DFT results

formula  symmetry  theory  result
O5 W1 Zn2  P-1, #2  r2SCAN+rVV10  net magnetization 0.00 μ_B/atom
Al8 Co2 Fe2 Zr1  P4/nmm, #129  r2SCAN  theoretical density 4.93 g/cm3; energy relative to competing phases 15 meV per atom; cohesive energy of the solid 4.52 eV per atom; electronic density of states at the Fermi level N(EF) 0.34 per eV per atom